Simulation summary

Within PBE, a neutral Bi-on-Sb antisite in a sheet of BiSbSe₂Te (20-atom cell) is found to have an electron affinity of 4.33 eV.
The (0001) surface of Fe₂O₃ in R-3c (6.6 Å film) was studied in r²SCAN+rVV10, where its magnetic moment equals 1.26 μB per atom.
Y₃ScGaInN₆ in Cm was studied in r²SCAN (remark: doubtful: it includes the strain energy of another functional's geometry), where its energy of mixing from Y3Sc2InN6 and Y3Ga2InN6 in the Cm structure equals -4.312 meV/atom.
A neutral Te vacancy (next to 4 Hg) in HgCdSTe in P-4m2 (32-atom cell) was studied in BLYP+D3, where its calculated widest gap near the Fermi level equals 0.615 eV and its calculated gap between filled and empty levels equals 0.615 eV.